{"formula": "ordered Cd₀.₅Hg₀.₅S", "sg": "R3m", "case": "Al at the Hg position, substitution level 1/7", "xc": "MACE-MPA-0 (machine-learned potential)", "ΔE_sub [eV]": -2.04}
{"formula": "Rh2CuGe", "sg": "Fm-3m", "case": "Ir substituting for Rh, 1 in 16", "xc": "HSE", "ΔE_sub [eV]": 0.70}
{"formula": "orthorhombic SiSe2", "sg": "Ibam", "case": "V substituting for Si, 1 in 12", "xc": "r²SCAN+D3(BJ)-ATM", "remark": "doubtful: it includes the strain energy of another functional's geometry", "ΔE_sub [eV]": -0.35}
{"formula": "TaVMoRu intermetallic", "sg": "P4mm", "case": "W at the Mo position, substitution level 1/8", "xc": "GGA-PBEsol", "ΔE_sub [eV]": 0.17}
{"formula": "Sc2In3Ga3N8", "sg": "P3m1", "case": "Si substituting for Ga (site 1 of 3), 1 in 12", "xc": "HSE", "remark": "doubtful", "ΔE_sub [eV]": -0.19}
{"formula": "magnesium copper tin sulfide (MgCuSnS₄)", "sg": "Imma", "case": "Zn at the Mg position, substitution level 1/4", "xc": "HSE", "remark": "doubtful: it includes the strain energy of another functional's geometry", "ΔE_sub [eV]": 1.52}
{"formula": "Mg₂FeCo₃ intermetallic", "sg": "R3̄m", "case": "Ni at the Co position, substitution level 1/12", "xc": "HSE", "remark": "doubtful: the cell isn't fully relaxed", "ΔE_sub [eV]": 0.02}
{"formula": "ZrSn₃S₅Se₃", "sg": "P3m1", "case": "N at the S position (site 3 of 5), substitution level 1/15", "xc": "LDA", "ΔE_sub [eV]": 1.30}
{"formula": "Y2Si2O7", "sg": "P21/m", "case": "H substituting for O (site 5 of 5), 1 in 28", "xc": "HSE", "ΔE_sub [eV]": 6.80}
{"formula": "eta-Ti₄Ni₂O", "case": "Cu at the Ni position, substitution level 1/8", "xc": "r²SCAN+rVV10", "ΔE_sub [eV]": 0.56}
{"formula": "orthorhombic SrHfO₃", "sg": "Pnma", "case": "Y at the Sr position, substitution level 1/8", "xc": "AM05", "remark": "doubtful: it includes the strain energy of another functional's geometry", "ΔE_sub [eV]": 1.38}
{"formula": "tin zirconium niobium sulfide (SnZrNb₂S₈)", "sg": "P3m1", "case": "Pb at the Sn position, substitution level 1/4", "xc": "rVV10", "ΔE_sub [eV]": 1.43}
{"formula": "Ga₆P₂As₃Sb", "sg": "Pm", "case": "Pb at the Ga position (next to 1 As and 3 P), substitution level 1/12", "xc": "SCAN", "remark": "doubtful: it includes the strain energy of another functional's geometry", "ΔE_sub [eV]": 1.68}
{"formula": "FePt₂Ni intermetallic", "sg": "P4/mmm", "case": "W at the Ni position, substitution level 1/8", "xc": "r²SCAN", "ΔE_sub [eV]": 0.43}
{"formula": "cesium rubidium yttrium iodide (CsRb₂YI₆)", "sg": "R3", "case": "Te at the I position (site 1 of 2), substitution level 1/18", "xc": "AM05", "remark": "doubtful: it includes the strain energy of another functional's geometry", "ΔE_sub [eV]": 2.25}
{"formula": "zirconium nickel bismuth antimonide (Zr₃Ni₄Bi₂Sb₂)", "sg": "Fmm2", "case": "Nb at the Zr position (site 2 of 2), substitution level 1/9", "xc": "PET-OMat-S (machine-learned potential)", "ΔE_sub [eV]": 1.48}
{"formula": "zirconium titanium carbide (ZrTi₅C₆)", "sg": "C2/m", "case": "N at the C position (site 1 of 2), substitution level 1/18", "xc": "r²SCAN+D3(BJ)", "ΔE_sub [eV]": -2.30}
{"formula": "Fe3Co5", "sg": "P4mm", "case": "Ni substituting for Co (site 1 of 5), 1 in 20", "xc": "MACE-MPA-0 (machine-learned potential)", "ΔE_sub [eV]": 0.17}
{"formula": "Al₆C₃N₂", "sg": "R3̄m", "case": "Si at the C position (4-fold site), substitution level 1/12", "xc": "HSE", "ΔE_sub [eV]": 5.10}
{"formula": "Fe₃Ni intermetallic", "sg": "I4/mmm", "case": "Au at the Fe position (site 1 of 2), substitution level 1/27", "xc": "SevenNet-0 (machine-learned potential)", "ΔE_sub [eV]": 1.06}
{"formula": "Li₃TaSSe₃", "sg": "R3m", "case": "As at the Se position, substitution level 1/12", "xc": "LDA", "remark": "doubtful: it includes the strain energy of another functional's geometry", "ΔE_sub [eV]": 2.81}
{"formula": "strontium aluminum telluride (SrAl₂Te₄)", "sg": "Cccm", "case": "Si at the Al position, substitution level 1/8", "xc": "BEEF-vdW", "remark": "doubtful: it includes the strain energy of another functional's geometry", "ΔE_sub [eV]": 1.84}
{"formula": "ZrNbSe₂Te₂", "sg": "P2/m", "case": "Cl at the Te position, substitution level 1/8", "xc": "rVV10", "ΔE_sub [eV]": -1.65}
{"formula": "In₃Ga₂P₂As₃", "sg": "Cm", "case": "Ge at the P position (next to 2 Ga and 2 In), substitution level 1/6", "xc": "HSE", "remark": "doubtful: it includes the strain energy of another functional's geometry", "ΔE_sub [eV]": 1.67}
{"formula": "Mg₂SnSiAs₄", "sg": "I4̄", "case": "Ga at the Mg position (site 2 of 2), substitution level 1/10", "xc": "r²SCAN", "ΔE_sub [eV]": 1.79}
{"formula": "delafossite CuInO2", "sg": "R-3m", "case": "W substituting for Cu, 1 in 7", "xc": "r²SCAN", "ΔE_sub [eV]": 3.02}
{"formula": "yttrium iron germanide (YFe₂Ge₂)", "sg": "I4/mmm", "case": "Ru at the Fe position, substitution level 1/10", "xc": "vdW-DF2", "remark": "doubtful: it includes the strain energy of another functional's geometry", "ΔE_sub [eV]": -0.36}
{"formula": "Hf3NbS8", "sg": "P-3m1", "case": "As substituting for S (site 3 of 4), 1 in 24", "xc": "r²SCAN", "remark": "doubtful: it includes the strain energy of another functional's geometry", "ΔE_sub [eV]": 3.11}
{"formula": "Sr2SnO4", "sg": "P42/ncm", "case": "S substituting for O (site 2 of 3), 1 in 16", "xc": "GGA-PBEsol", "ΔE_sub [eV]": 3.61}
{"formula": "niobium ruthenium boride (Nb₃Ru₅B₂)", "sg": "P4/mbm", "case": "Cl at the B position, substitution level 1/8", "xc": "GGA-PBEsol", "ΔE_sub [eV]": 5.11}
{"formula": "Sr2Ag4SnGe3", "sg": "C222", "case": "Pb substituting for Ag (site 1 of 3), 1 in 12", "xc": "HSE", "remark": "doubtful", "ΔE_sub [eV]": -0.09}
{"formula": "Ta₂VRh intermetallic", "sg": "P4₂/mmc", "case": "W at the Ta position, substitution level 1/16", "xc": "PET-OMat-S (machine-learned potential)", "ΔE_sub [eV]": 0.36}